formula & functional & remark & ΔE$_{seg}$ (reference: same defect in bulk WSi$_{2}$, negative = segregation favored) [eV] \\
\hline
diffusion of the pair of substitutional S and a vacancy on Si sites along the (103)[010] symmetric tilt grain boundary in C11b WSi2 & DFT (PBEsol) & not checked against measurements & -1.12 \\